Computed values

r2SCAN-D4//ωB97X-D3(BJ) gives the gas-phase dissociative ionization e⁻ + SnMe2F2 → SnMeF2⁺ + CH3 + 2 e⁻ (remark: not checked against measurements) a thermochemical threshold energy at 0 K of 11.06 eV.
r2SCAN meta-GGA predicts that O interstitial in amorphous In-Ga-Zn-O (In:Ga:Zn = 2:3:1) (at a site where it rests at charge 0 as a peroxide ion, with O bonded to Ga at 1.94 Å, In at 2.25 Å, Ga at 2.29 Å, and O bonded to In at 2.21 Å, In at 2.35 Å) (remark: a learned potential made the glass; not checked against measurements, and a related check on crystals missed; a single hole may be bound too weakly; one site in one model; a lower form of another sort isn't counted) has a transition level below conduction band (0/-1) of 0.51 eV, a transition level below conduction band (-1/-2) of 1.30 eV, a transition level above valence band (0/-1) of 0.88 eV and a transition level above valence band (-1/-2) of 0.10 eV.
PBE0-D3(BJ)//ωB97X-D3(BJ) predicts that the gas-phase dissociative ionization e⁻ + Zn(NEtMe) → Zn⁺ + NEtMe + 2 e⁻ (remark: not checked against measurements) has a thermochemical threshold energy at 0 K of 9.68 eV.
optB88-vdW//PBE0-D3(BJ) predicts that the gas-phase reaction SiH3OCH(CH2N(CH3)2)(CH3) → SiH3OC(CH2)(CH3) + HN(CH3)2 (remark: not checked against measurements) has a reaction enthalpy at 298 K of 63.5 kJ/mol.
r2SCAN meta-GGA predicts that wurtzite Al0.75Sc0.25N with La on 8.33% of the cation sites ((0001) film at +3% biaxial strain, one quasi-random Al32Sc12La4N48 cell, lowest unconstrained path found for polarization reversal in 48 formula units) (remark: not checked against measurements) has a switching barrier of 46.2 meV per formula unit.
r2SCAN meta-GGA predicts that orthorhombic Pca2_1 Hf0.5Zr0.5O2 with La and Ti on 6.25% and 3.12% of the cation sites and compensating V_O on 1.56% of the O sites (stress-free, one quasi-random Zr15Hf14La2TiO63 cell, uniform polarization reversal with the polar and spacer layers swapping roles) (remark: the same calculation in r2SCAN+rVV10 missed its lab check; real films switch at far lower fields) has an intrinsic coercive field from the path's steepest slope (forward) of 9.3 MV/cm and an intrinsic coercive field from the path's steepest slope (backward) of 9.9 MV/cm.
ωB97M-V//ωB97X-D3(BJ) gives the dissociation of an isolated CFClI2 molecule into CFClI and I⁻ upon capture of a free electron (remark: not checked against measurements) a thermochemical threshold energy at 0 K of -1.14 eV.
DLPNO-CCSD(T)/CBS//B3LYP-D4 plus ωB97M-V/SMD solvation with no outer waters and a literature proton hydration energy predicts that the loss of H⁺ from the monoanion C5H8NO4⁻ to form the dianion C5H7NO4²⁻ in water (ligand, in any protonation state: L-glutamate) (remark: the same calculation in ωB97M-V/SMD missed its lab check; the method's mean absolute error on like measurements is 3.2 log units) has a pKa at 25 °C of 14.8.